Calculated properties

hexagonal CsRbNaAs in No. 186 by r2SCAN (remark: doubtful) => mh* (harmonic average over directions) 1.138 m₀
Hf3SSe2Te3, sheet by HSE12 => ionization energy 4.89 eV
monoclinic Mg2TaN3(110) slab in No. 15, 9.9 Å thick by r2SCAN => EA 2.13 eV
Ba6MoWO12 in R-3 by DD-RSH-CAM => computed band gap 5.07 eV